Calculated properties

Co (Fm-3m), free-standing 1 nm diameter [100] nanowire, 26 atoms per repeat, 300 K, current along the wire, by projection on atomic spheres; DFT (PBEsol) (remark: a lower magnetic state may have been missed); relative contribution of under-coordinated atoms to the ballistic conductance: 71.0 %
cubic ScAl (Pm-3m), freestanding 0.95-nm-thick (110)-oriented thin film, 4-layer slab at 300 K, current in the [001] direction, from site projections within atomic spheres; DFT (r2SCAN); relative contribution of atomic layer 1 from the top (aluminum and scandium) to the ballistic conductance: 25.8 %; relative contribution of atomic layer 2 from the top (aluminum and scandium) to the ballistic conductance: 24.3 %; relative contribution of atomic layer 3 from the top (aluminum and scandium) to the ballistic conductance: 24.2 %; relative contribution of atomic layer 4 from the top (aluminum and scandium) to the ballistic conductance: 25.7 %
tetragonal NbAs (I41md), freestanding 2.95-nm-thick (001)-oriented thin film, 20 at. layers, dissimilar faces, top Nb-term. with ordered N(ads), 8.3 at./nm², T = 300 K, I ∥ lower-conductance in-plane <100>, atomic-sphere-projected; DFT (r2SCAN); ballistic conductance projected onto layer 6 from the top (As), normalised to the total: 1.2 %; ballistic conductance projected onto layer 7 from the top (Nb), normalised to the total: 7.0 %; ballistic conductance projected onto layer 8 from the top (As), normalised to the total: 0.7 %; ballistic conductance projected onto layer 9 from the top (Nb), normalised to the total: 4.2 %; ballistic conductance projected onto layer 10 from the top (As), normalised to the total: 0.7 %; ballistic conductance projected onto layer 11 from the top (Nb), normalised to the total: 4.7 %
TiSi2 (Fddd), free-standing 0.62 nm thick (010) film, with a the shortest axis and c the longest, 9 atomic layers, both faces Si-terminated and cut 0.72 Å above the next Ti layer, with 4.9 O atoms/nm² adsorbed in an ordered layer on the top face, 300 K, current along [100], by projection on atomic spheres; DFT (r2SCAN) (remark: very sensitive to the Fermi level); ballistic conductance projected onto layer 6 from the top (Si), normalised to the total: 3.2 %; ballistic conductance projected onto layer 7 from the top (Si), normalised to the total: 4.3 %; ballistic conductance projected onto layer 8 from the top (Ti), normalised to the total: 45.0 %; ballistic conductance projected onto layer 9 from the top (Si), normalised to the total: 5.6 %
orthorhombic Cu3Al (Pmmn), freestanding 1.16-nm-thick (010)-oriented thin film, with the a axis shorter than b, 9 atomic layers, both faces Al/Cu-terminated, 300 K, current along [100], by projection on atomic spheres; DFT (r2SCAN); relative contribution of atomic layer 1 from the top (aluminum and copper) to the ballistic conductance: 9.3 %; ballistic conductance projected onto layer 2 from the top (Cu), normalised to the total: 13.6 %; relative contribution of atomic layer 3 from the top (aluminum and copper) to the ballistic conductance: 8.8 %; ballistic conductance projected onto layer 4 from the top (Cu), normalised to the total: 13.9 %; relative contribution of atomic layer 5 from the top (aluminum and copper) to the ballistic conductance: 9.1 %
cubic RuAl (Pm-3m), freestanding 1.12-nm-thick (111)-oriented thin film, conduction along [10-1] at 300 K, decomposed by atomic-sphere projection, ordered array of 6.5 hydrogen adatoms per nm² on the upper face of 13 atomic layers ending in aluminum on both sides; DFT (r2SCAN); ballistic conductance projected onto layer 3 from the top (Al), normalised to the total: 0.8 %
orthorhombic NiSi (Pnma), freestanding 1.28-nm-thick (100)-oriented thin film, conduction along [010] at 300 K, partitioned by atomic-sphere projection weights, slab of 20 atomic layers cleaved to leave Si 0.87 Å above the underlying Ni plane on each face, ordered array of 5.4 Cl adatoms per nm² on the upper face; DFT (r2SCAN); fraction of the ballistic conductance carried by the adsorbed Cl atoms: 1.2 %; ballistic conductance projected onto layer 1 from the top (Si), normalised to the total: 1.6 %; ballistic conductance projected onto layer 2 from the top (Ni), normalised to the total: 11.3 %; ballistic conductance projected onto layer 3 from the top (Ni), normalised to the total: 6.8 %; ballistic conductance projected onto layer 4 from the top (Si), normalised to the total: 2.1 %; ballistic conductance projected onto layer 5 from the top (Si), normalised to the total: 1.7 %
cubic Mo3Al (Pm-3n), freestanding 0.64-nm-diameter nanowire oriented along the [110] direction, 15 atoms/cell, cell formula Al4Mo11, 300 K, I ∥ wire axis, site-projected within atomic spheres; DFT (r2SCAN) (remark: another spin state competes); relative contribution of under-coordinated atoms to the ballistic conductance: 96.0 %
hexagonal Ti (P63/mmc), freestanding 1.03-nm-diameter nanowire oriented along the [2-1-10] direction, 14 atoms per unit cell, T = 300 K, transport along the wire axis, projected onto atomic spheres; DFT (r2SCAN) (remark: a lower magnetic state may have been missed; magnetic here, unlike the bulk, perhaps spuriously); relative contribution of under-coordinated atoms to the ballistic conductance: 77.0 %
tetragonal Al3Ti (I4/mmm), freestanding 2.88-nm-thick (101)-oriented thin film, D0₂₂ structure, 33 atomic layers, Al-terminated on both faces with the cut 0.87 Å above the next Al layer, 300 K, current along [010], projected on atomic spheres; DFT (r2SCAN); ballistic conductance projected onto layer 7 from the top (Ti), normalised to the total: 10.0 %; ballistic conductance projected onto layer 8 from the top (Al), normalised to the total: 0.6 %; ballistic conductance projected onto layer 9 from the top (Al), normalised to the total: 0.6 %; ballistic conductance projected onto layer 10 from the top (Al), normalised to the total: 0.5 %; ballistic conductance projected onto layer 11 from the top (Ti), normalised to the total: 10.4 %; ballistic conductance projected onto layer 12 from the top (Al), normalised to the total: 0.6 %
hexagonal MoP (P-6m2), freestanding 1.11-nm-thick (0001)-oriented thin film, conduction along [11-20] at 300 K, decomposed by atomic-sphere projection, ordered array of 5.5 chlorine adatoms per nm² on the upper face of 7 atomic layers ending in molybdenum on both sides; DFT (r2SCAN) (remark: the adsorbed atoms are so close that they probably repel and overlap); ballistic conductance projected onto layer 6 from the top (P), normalised to the total: 0.8 %; ballistic conductance projected onto layer 7 from the top (Mo), normalised to the total: 21.1 %
orthorhombic Ni2Si (Pnma), freestanding 0.7-nm-thick (001)-oriented thin film, 12-atomic-layer slab, Ni-terminated on both sides, unrelaxed spacing of 0.64 Å to the subsurface Si layer, T = 300 K, transport along [010], projected onto atomic spheres; DFT (r2SCAN); ballistic conductance projected onto layer 7 from the top (Ni), normalised to the total: 10.9 %; ballistic conductance projected onto layer 8 from the top (Si), normalised to the total: 1.9 %; ballistic conductance projected onto layer 9 from the top (Ni), normalised to the total: 10.4 %; ballistic conductance projected onto layer 10 from the top (Ni), normalised to the total: 12.3 %; ballistic conductance projected onto layer 11 from the top (Si), normalised to the total: 1.9 %; ballistic conductance projected onto layer 12 from the top (Ni), normalised to the total: 12.7 %